Computed values

With LAK ΔSCF on r2SCAN geometries, we obtain for a Hf atom (bonded to 6 O at 2.05 to 2.23 Å and 1 N at 2.17 Å; bonded to the added N; 2.7 Å into the monoclinic HfO2(001) from the electrode's outer plane) at interstitial N (1.4 Å outside the electrode's outer plane) in a stack of (001)-oriented monoclinic HfO2 between two (111)-oriented TiN electrodes (remark: atoms' shifts narrowly missed their lab check; one small model of the interface; without the defect, a final state screened by an electron from the metal, up to 1 eV under the poorly screened one; a final state screened by an electron from the metal, up to 1 eV under the poorly screened one; the frozen core made Hf's shifts 21% too large in test molecules) a core-level Hf 4f binding-energy shift (relative to the same atom without the defect) of 0.38 eV.
Calculations on a Hf atom (bonded to 4 O at 1.94 to 2.16 Å and 1 N at 2.02 Å; 2.0 Å from the defect's centre; 2.9 Å into the monoclinic HfO2(001) from the electrode's outer plane) at an O vacancy (2.0 Å into the monoclinic HfO2(001) from the electrode's outer plane) in a stack of m-HfO2(001) between two TaN(001) contacts with r2SCAN ΔSCF (remark: atoms' shifts narrowly missed their lab check; one small model of the interface; the stack has a lower, rebuilt form; atoms move off their sites; without the defect, a final state screened by an electron from the metal, up to 1 eV under the poorly screened one; a final state screened by an electron from the metal, up to 1 eV under the poorly screened one; the frozen core made Hf's shifts 21% too large in test molecules) yield a core-level Hf 4f binding-energy shift (relative to the same atom without the defect) of -0.19 eV.
With HSE06 ΔSCF, we obtain for a Hf atom (bonded to 6 O at 2.01 to 2.22 Å; 4.2 Å from the defect's centre; 1.5 Å into the amorphous HfO2 from the interface) at interstitial O (charge -2; 0.3 Å into the amorphous SiO2 from the interface) in a stack of amorphous HfO2 on an amorphous SiO2 substrate (remark: atoms' shifts narrowly missed their lab check; one small model of the interface; includes a wider rearrangement of the stack; atoms move off their sites; the frozen core made Hf's shifts 21% too large in test molecules) a core-level Hf 4f binding-energy shift (relative to the mean line inside the amorphous HfO2 without the defect) of -0.51 eV.
Calculations on a Hf atom (bonded to 6 O at 1.98 to 2.21 Å; 2.1 Å from the defect's centre; 6.8 Å into the amorphous HfO2 from the interface) at an O vacancy (charge +2; 6.6 Å into the amorphous HfO2 from the interface) in a stack of HfO2 film on the Si(001) substrate with PBEsol ΔSCF on HSE06 geometries (remark: atoms' shifts narrowly missed their lab check; one small model of the interface; a final state kept from drawing electrons into an empty level; the frozen core made Hf's shifts 21% too large in test molecules) yield a core-level Hf 4f binding-energy shift (relative to the mean line inside the amorphous HfO2 without the defect) of 0.49 eV, an initial-state part of the Hf 4f shift (relative to the mean line inside the amorphous HfO2 without the defect) of 0.48 eV and a final-state (screening) part of the Hf 4f shift (relative to the mean line inside the amorphous HfO2 without the defect) of 0.01 eV.
With HSE06 ΔSCF, we obtain for a Hf atom (bonded to 6 O at 1.96 to 2.41 Å; 2.1 Å from the defect's centre; 5.2 Å into the amorphous HfO2 from the other interface) at an O vacancy (charge 0; 5.5 Å into the amorphous HfO2 from the interface) in a stack of amorphous HfO2 on an amorphous In3GaZn2O8 substrate (remark: atoms' shifts narrowly missed their lab check; one small model of the interface; the frozen core made Hf's shifts 21% too large in test molecules) a core-level Hf 4f binding-energy shift (relative to the same atom without the defect) of -0.63 eV.
Calculations on the complex formed by Sr substituting for Hf and N substituting for O in monoclinic HfO2 (charge -1, on the O site with 3 Hf at 2.04 to 2.14 Å, atom: Hf with 6 O at 1.96 to 2.40 Å and 1 N at 2.10 Å, 2.1 Å from the defect) with HSE06 ΔSCF on r2SCAN geometries (remark: such values missed their lab check, which had only other elements; the frozen core may make Hf's shifts 10 to 20% too large) yield a core-level Hf 4f binding-energy shift (relative to the perfect crystal) of -0.63 eV.
Calculations on F on O's site next to Hf on Al's site in α-Al2O3 (R-3c) (charge 0, atom: Hf with 5 O at 2.05 to 2.13 Å, 1 F at 2.17 Å and 1 Al at 2.62 Å, part of the defect) with r2SCAN ΔSCF (remark: such values missed their lab check, which had only other elements; the frozen core may make Hf's shifts 10 to 20% too large) yield a core-level Hf 4f binding-energy shift (relative to Hf on Al's site at charge +1) of -2.55 eV, an initial-state part of the Hf 4f shift (relative to Hf on Al's site at charge +1) of -2.08 eV and a final-state (screening) part of the Hf 4f shift (relative to Hf on Al's site at charge +1) of -0.47 eV.
With HSE06 ΔSCF on r2SCAN geometries, we obtain for the complex formed by Zn substituting for In and Hf substituting for In in bixbyite In2O3 (Ia-3, no. 206) (charge 0, on the In site with 6 O at 2.13 to 2.23 Å and the In site with 6 O at 2.18 Å, atom: Hf with 6 O at 2.03 to 2.19 Å, part of the defect) (remark: such values missed their lab check, which had only other elements; the frozen core may make Hf's shifts 10 to 20% too large) a core-level Hf 4f binding-energy shift (relative to Hf on In's site at charge +1) of -0.50 eV.
With HSE06 ΔSCF, we obtain for a Hf atom (bonded to 6 O at 2.11 to 2.23 Å and 1 F at 2.11 Å; bonded to the added F; 5.2 Å into the amorphous HfO2 from the interface) at an O vacancy with added F (charge +1; 5.5 Å into the amorphous HfO2 from the interface) in a stack of amorphous HfO2 on an amorphous In2O3 substrate (remark: atoms' shifts narrowly missed their lab check; one small model of the interface; the frozen core made Hf's shifts 21% too large in test molecules) a core-level Hf 4f binding-energy shift (relative to the same atom without the defect) of 0.62 eV.